We ran EAM (force field) on CoNiCu [I4mm, No. 107] (uniaxially strained by -0.5% along [110]) and found that its elastic strain energy is 0.095 meV atom⁻¹ and its uniaxial normal stress (compression negative) is -0.537 GPa.
We ran PBE0@PBE on cinnabar-type HgSe ((0001) biaxial strain, ε = +0.5%) and found that its calculated band gap is 1.65 eV. Experiment gives unstrained HgSe (F-43m) a band gap of 0.0 eV (zero-gap material).
When C15 NbCr₂ [Fd-3m, No. 227] ((111) biaxial strain, ε = +1%) is calculated with LDA (VWN), the DOS within ~0.2 eV of EF is 1.135 states/eV per atom.
When Ga2ScAlO6 [R-3] is calculated with WC (remark: doubtful: it includes the strain energy of another functional's geometry), the ΔHf is -2.54 eV per atom.
When Ge₂SnS₂Se [Imm2, No. 44] is calculated with PBEsol, the theoretical density is 5.225 g/cm3, the average nearest-neighbor distance is 2.668 Å, the a is 3.902 Å, the unit-cell edge length b is 5.570 Å, the unit cell dimension c is 11.90 Å and the mean Ge-site bond distance (CN = 6) is 2.756 Å.
We ran PBEsol on CdS [P6₃mc, No. 186] (same cell size and shape as CdSe) and found that its calculated band gap is 0.78 eV. In the lab, unstrained CdS (wurtzite, P63mc) shows a band gap of 2.42 eV (at Γ).
When Cd₃AlGaSnO₈ [Cm, No. 8] ((010) biaxial strain, ε = -2%) is calculated with PBE, the elastic strain energy is 7.154 meV atom⁻¹ and the mean in-plane stress σ∥ (positive = tensile) is -4.173 GPa.
We ran PBE on L12 PtNi₃ (same cell size and shape as PtCu₃) and found that its lowest zone-centre optic mode frequency (negative when imaginary) is 132.5 cm-1.